First-principles data

- (100)-oriented Sc2Co2Zn surface [Immm], d_slab = 11.8 Å: rev-vdW-DF2 (remark: doubtful: it includes the strain energy of another functional's geometry) surface energy 1.8 J/m2
- (11-20)-oriented Ta2NbVN4 surface [P-6m2], d_slab = 4.3 Å: PBEsol surface energy 3.3 J/m2